wurtzite GaN, In–Mn defect pair (In$_{\mathrm{Ga}}$–Mn$_{\mathrm{Ga}}$), charge +1, spin 3/2, about C1 symmetry, nucleus: Ga with 4 N at 1.93 to 1.97 Å, 3.21 Å from the atom with the most spin
functional: HSE06
remark: the isotropic part lacks core polarization
⁶⁹Ga principal hyperfine coupling constant (smallest in magnitude): 22.6 MHz
⁶⁹Ga principal hyperfine coupling constant (second largest in magnitude): 23.3 MHz
⁶⁹Ga principal hyperfine coupling constant (largest in magnitude): 28.4 MHz

GaInO$_{4}$Zn (space group P2/m, no. 10), Rh dopant on a Ga site (Rh$_{\mathrm{Ga}}$), Ga and Zn ordered in rows, charge -1, spin 1/2, about Cs symmetry, nucleus: Ga with 5 O at 1.92 to 1.98 Å, 3.1 Å from the atom with the most spin
functional: HSE06
remark: the isotropic part lacks core polarization
⁶⁹Ga principal hyperfine coupling constant (smallest in magnitude): -12.1 MHz
⁶⁹Ga principal hyperfine coupling constant (second largest in magnitude): -13.3 MHz
⁶⁹Ga principal hyperfine coupling constant (largest in magnitude): -13.5 MHz

monoclinic Ga$_{2}$O$_{3}$, Be dopant on a Ga site (Be$_{\mathrm{Ga}}$), charge 0, spin 1/2, on the Ga site with 4 O at a mean 1.84 Å, about Cs symmetry, nucleus: Ga with 6 O at 1.92 to 2.09 Å, 2.09 Å from the atom with the most spin, mean of 2 alike
functional: HSE06
remark: the isotropic part lacks core polarization
⁶⁹Ga principal hyperfine coupling constant (smallest in magnitude): -49.9 MHz
⁶⁹Ga principal hyperfine coupling constant (second largest in magnitude): -50.2 MHz
⁶⁹Ga principal hyperfine coupling constant (largest in magnitude): -52.7 MHz

zinc-blende GaP, Mg–H defect pair (Mg$_{\mathrm{Ga}}$–H$_{\mathrm{i}}$), charge -1, spin 1/2, about Cs symmetry, nucleus: Ga with 4 P at 2.37 to 2.49 Å, with the most spin
functional: HSE06
remark: this charge is never the stable one; the isotropic part lacks core polarization
⁶⁹Ga principal hyperfine coupling constant (smallest in magnitude): 1489 MHz
⁶⁹Ga principal hyperfine coupling constant (second largest in magnitude): 1494 MHz
⁶⁹Ga principal hyperfine coupling constant (largest in magnitude): 1635 MHz